Simulation summary

| Crystal | System | Functional | Remark | Result |
|---|---|---|---|---|
| one He atom on free-standing pristine monolayer h-BN | at the transition state for passing through | r²SCAN+rVV10 | - | maximum guest harmonic frequency in the rigid-sheet approximation 1723 cm-1; harmonic frequency of the adsorbate's 2nd highest mode (frozen substrate) 1721 cm-1; magnitude of the imaginary frequency along the path for a fixed sheet 1052 cm-1 |
| isolated F atom on free-standing pristine single-layer 1H-WS2 | at the saddle point for passage through the sheet | r²SCAN+rVV10 | - | maximum guest harmonic frequency in the rigid-sheet approximation 391 cm-1; harmonic frequency of the adsorbate's 2nd highest mode (frozen substrate) 388 cm-1; harmonic wavenumber of the guest with the sheet held still (3rd highest mode, negative if imaginary) -207 cm-1 |
| one Ne atom on free-standing pristine monolayer 1T-HfS2 | at the transition state for passing through | r²SCAN+rVV10 | bonds of the sheet break open | maximum guest harmonic frequency in the rigid-sheet approximation 367 cm-1; harmonic frequency of the adsorbate's 2nd highest mode (frozen substrate) 228 cm-1; real wavenumber along the path with the sheet held still 142 cm-1 |
| single H2O molecule on a suspended graphene membrane with one hydrogen-passivated pore (six atoms of one ring removed, 6 edge sites, one H per site) | at the saddle point for passage through the sheet | r²SCAN+rVV10 | - | harmonic vibrational wavenumber ν̃ of the guest, 7th highest mode, host atoms frozen 323 cm-1; harmonic vibrational wavenumber ν̃ of the guest, 8th highest mode, host atoms frozen 247 cm-1; magnitude of the imaginary frequency along the path for a fixed sheet 148 cm-1 |
| one O atom on free-standing pristine graphene | at the transition state for passing through | r²SCAN+rVV10 | bonds of the sheet break open | maximum guest harmonic frequency in the rigid-sheet approximation 1544 cm-1; harmonic frequency of the adsorbate's 2nd highest mode (frozen substrate) 447 cm-1; harmonic wavenumber of the guest with the sheet held still (3rd highest mode, negative if imaginary) -460 cm-1 |
| one HF molecule on free-standing monolayer h-BN with a ten-atom hole (two fused rings) whose 8 rim atoms each carry one H | TS for traversing the defect, its two faces distinct once relaxed, one named upper by convention | r²SCAN+rVV10 | within the noise | harmonic vibrational wavenumber ν̃ of the guest, 5th highest mode, host atoms frozen 72 cm-1; magnitude of the imaginary frequency along the path for a fixed sheet 39 cm-1 |
| atomic krypton (one atom) on free-standing perfect graphene | at the saddle point for passage through the sheet | r²SCAN+rVV10 | bonds of the sheet break open | maximum guest harmonic frequency in the rigid-sheet approximation 313 cm-1; harmonic frequency of the adsorbate's 2nd highest mode (frozen substrate) 193 cm-1 |
| single H atom interacting with a free-standing graphene sheet with one C vacancy | at the saddle point for passage through the sheet | r²SCAN+rVV10 | - | maximum guest harmonic frequency in the rigid-sheet approximation 3496 cm-1; harmonic frequency of the adsorbate's 2nd highest mode (frozen substrate) 1417 cm-1; fixed-sheet ν̃_harm of the 3rd highest guest mode 315 cm-1 |
| one Ne atom on free-standing graphene with a six-atom hole (one ring) whose 6 rim atoms each carry one H | at the saddle point for passage through the sheet | r²SCAN+rVV10 | - | maximum guest harmonic frequency in the rigid-sheet approximation 289 cm-1; harmonic frequency of the adsorbate's 2nd highest mode (frozen substrate) 254 cm-1; magnitude of the imaginary frequency along the path for a fixed sheet 145 cm-1 |
| one S atom on free-standing monolayer h-BN with a single N vacancy | the relaxed defect's two sides differ, and one is called the upper, where it lands from above | r²SCAN+rVV10 | - | maximum guest harmonic frequency in the rigid-sheet approximation 376 cm-1; harmonic frequency of the adsorbate's 2nd highest mode (frozen substrate) 374 cm-1; fixed-sheet ν̃_harm of the 3rd highest guest mode 338 cm-1 |
| one Se atom on free-standing monolayer h-BN with a divacancy | at the saddle point for passage through the sheet | r²SCAN+rVV10 | bonds of the sheet break open | maximum guest harmonic frequency in the rigid-sheet approximation 336 cm-1; harmonic frequency of the adsorbate's 2nd highest mode (frozen substrate) 321 cm-1; harmonic wavenumber of the guest with the sheet held still (3rd highest mode, negative if imaginary) -105 cm-1 |
| isolated Cl atom on free-standing pristine single-layer 1H-WS2 | at the saddle point for passage through the sheet | r²SCAN+rVV10 | - | maximum guest harmonic frequency in the rigid-sheet approximation 574 cm-1; harmonic frequency of the adsorbate's 2nd highest mode (frozen substrate) 571 cm-1; fixed-sheet ν̃_harm of the 3rd highest guest mode 182 cm-1 |